Simulation summary

r2SCAN+rVV10 predicts that ScNbF7 [Imm2] has a largest atomic moment of 0.50 μB, a magnetisation of 0.00 T and a lead of parallel spins over the best other order of -6 meV per magnetic atom. r2SCAN+rVV10 predicts that MgSb2SiTe6 [P3] has a volume of 31.8 Å³/atom. r2SCAN meta-GGA predicts that Sr3YScAs4 [P21/m] has a volume of 28.9 Å³/atom. r2SCAN meta-GGA predicts that a (131) slab of Ni5Si [Cmmm] has a work function of 5.00 eV. r2SCAN meta-GGA predicts that Cd4Sb2O9 [P-3c1] has a net moment of 0.00 μB/atom. r2SCAN+U gives Ba2TiF6 [Pbca] an energy of formation of -3.88 eV/atom. r2SCAN+rVV10 gives Sb4As2Te3 [P-3m1] an energy of formation of -0.05 eV/atom. a study of an altermagnet's splitting in HSE06 (with r2SCAN+U's k-mesh correction) gives LaCuO3 [R-3c] (remark: from a coarse k-mesh) a mean altermagnetic splitting in HSE06 of 0.031 eV.